Formula & Space group & Functional & Average electron effective mass [m₀] \\
\hline
SrAgTeF & P4/nmm & DFT (r2SCAN) & 0.28 \\
UAgCa2S5 & Cmc2_1, No. 36 & DFT (r2SCAN) & 14.00 \\
CuLi3O3 & P4_2/mnm, No. 136 & DFT (r2SCAN) & 1.70 \\
Rb3Sr2NpS6 & C2/m & r²SCAN+rVV10 & 5.00 \\
Ba3Sc2PuO9 & P-3m1 & DFT (r2SCAN) & 18.00 \\
Cd2GeCl6 & P-31m, No. 162 & r²SCAN+rVV10 & 0.60 \\
C11H12N4O8Zn2 & P-1, No. 2 & r²SCAN+rVV10 & 24.00 \\
Fr2KCeF6 & Fm-3m & r²SCAN+U & 0.44 \\